Calculated properties

crystal  system  method  Si 2p3/2 XPS binding energy on the vacuum scale with single-line experimental calibration [eV]  Si 2p3/2 chemical shift referenced to the substrate's own Si 2p3/2 line [eV]  ΔBE_initial(Si 2p3/2) vs. substrate peak [eV]  final-state component of the Si 2p3/2 CLS (referenced to the substrate line) [eV]
Si(100)-(2×1), with one NH2 and one H on each dimer, and every NH2 on the same side of the row  surface Si atom (bonded to N and 3 Si; 1.7 Å below the surface's top heavy atom; one of 4 alike)  r²SCAN ΔSCF on r²SCAN+rVV10 geometries  103.94  0.69  0.36  0.33